First-principles data

crystal  symmetry  system  theory  remark  result
Ge2MoSi2W  Amm2  -  DFT-r2SCAN  -  λe-ph 0.120; electronic MFP λe (T = 300 K) 30.17 nm
Ga2NP  P3m1  +2.4% biaxial strain in the (10-10) plane  DFT-r2SCAN  doubtful  λe-ph 0.127; electronic MFP λe (T = 300 K) 34.82 nm
Ag3Ir  Pm-3m  -  DFT-PBEsol  -  λe-ph 0.260; electronic MFP λe (T = 300 K) 11.25 nm
Ti2TaAl5  Pmmm  -  DFT-r2SCAN  -  λe-ph 0.230; electronic MFP λe (T = 300 K) 12.52 nm
NbVW2  Cmmm  -  DFT-r2SCAN  -  λe-ph 0.367; electronic MFP λe (T = 300 K) 10.12 nm
La2P4ScZr  P2/m  on the lattice of Y2ScZrP4  DFT-r2SCAN  -  λe-ph 0.198; electronic MFP λe (T = 300 K) 15.27 nm
HfNb2WP4  Pmm2  -  DFT-r2SCAN  doubtful  λe-ph 0.362; electronic MFP λe (T = 300 K) 7.174 nm
NiPtV6  Pm-3  -  DFT-PBEsol  doubtful  λe-ph 0.688; electronic MFP λe (T = 300 K) 1.363 nm
Al4Rh3Ru  Pmmm  -  DFT-r2SCAN  -  λe-ph 0.064; electronic MFP λe (T = 300 K) 66.30 nm
Lu2InGe  Amm2  -  DFT-r2SCAN  -  λe-ph 0.382; electronic MFP λe (T = 300 K) 6.282 nm
MoP4TaW2  Pmm2  -  DFT-r2SCAN  -  λe-ph 0.329; electronic MFP λe (T = 300 K) 7.265 nm
Ag3Au2CuSn2  Amm2  on the lattice of Ag3CuNi2Sn2  DFT-r2SCAN  -  λe-ph 0.294; electronic MFP λe (T = 300 K) 15.23 nm
CN2Nb3Ti  Imm2  -  DFT-r2SCAN  -  λe-ph 0.889; electronic MFP λe (T = 300 K) 2.446 nm
AlNiCu2  Pmm2  on the lattice of IrNiCu2  DFT-PBEsol  -  λe-ph 0.224; electronic MFP λe (T = 300 K) 14.67 nm
GaMgPdY  F-43m  -  DFT-PBEsol  doubtful: two programs disagree under PBEsol  λe-ph 0.899
C4Hf3Zr  Pmmm  on the lattice of ZrNb3C4  DFT-r2SCAN  -  λe-ph 0.158; electronic MFP λe (T = 300 K) 31.24 nm
BIr  Cmcm  on the lattice of NiB  DFT-PBEsol  -  λe-ph 0.934; electronic MFP λe (T = 300 K) 4.542 nm
PtRuZnZr  Pmmm  -  DFT-r2SCAN  -  λe-ph 0.103; electronic MFP λe (T = 300 K) 30.84 nm
B2HfMo  Amm2  on the lattice of TaMoB2  DFT-r2SCAN  -  λe-ph 0.115; electronic MFP λe (T = 300 K) 27.83 nm
BaCu2Si  Pmmn  -  DFT-r2SCAN  -  λe-ph 0.265; electronic MFP λe (T = 300 K) 10.95 nm
GePd2Si  Pmc21  -  DFT-r2SCAN  -  λe-ph 0.323; electronic MFP λe (T = 300 K) 10.42 nm
Al9NbTi2  Fmmm  -  DFT-r2SCAN  -  λe-ph 0.151; electronic MFP λe (T = 300 K) 15.57 nm
Ta2HfC3  Immm  on the lattice of Ta2TiC3  DFT-PBEsol  -  λe-ph 0.500; electronic MFP λe (T = 300 K) 8.010 nm
AlCHfZr  P-3m1  on the lattice of ZrNbAlC  DFT-PBEsol  doubtful  λe-ph 0.223
GeSi3TaTi  C2  -  DFT-r2SCAN  -  λe-ph 0.203; electronic MFP λe (T = 300 K) 18.93 nm
CaCuGaSr  Amm2  on the lattice of SrCaPdGa  DFT-r2SCAN  -  λe-ph 0.494; electronic MFP λe (T = 300 K) 4.908 nm
AlCuZn2  Cmmm  -  DFT-r2SCAN  -  λe-ph 0.385; electronic MFP λe (T = 300 K) 14.49 nm
CuTa5  Cmmm  -  DFT-r2SCAN  -  λe-ph 1.062; electronic MFP λe (T = 300 K) 2.145 nm
CaRhCu4  F-43m  -  DFT-r2SCAN  -  λe-ph 0.227; electronic MFP λe (T = 300 K) 7.593 nm
CuMo  P21/m  -  DFT-r2SCAN  -  λe-ph 0.341; electronic MFP λe (T = 300 K) 8.399 nm
GaSc2Zn  Fm-3m  -  DFT-r2SCAN  -  λe-ph 0.203; electronic MFP λe (T = 300 K) 7.335 nm
Mo5Zr  Cmmm  -  DFT-r2SCAN  -  λe-ph 0.249; electronic MFP λe (T = 300 K) 15.90 nm